Computed values

At the r2SCAN level, Co5Si3 (space group P6_3/mcm, hexagonal) shows a net magnetization of 0.63 T and a spin polarization at EF of -53 %. At the r2SCAN shifted to the HSE06 gap level, Li2SrPbO4 (space group I-42m) shows an absorption threshold for vertical transitions at α = 1 μm⁻¹ of 3.10 eV, a computed absorption onset energy minus bandgap of 0.01 eV, an absorption threshold for vertical transitions at α = 10 μm⁻¹ of 3.43 eV, an α at 589 nm (direct transitions only) of 0.00 per μm and an ideal solar conversion efficiency of a 0.5 micron thick PV cell without phonon-assisted absorption of 3.5 %.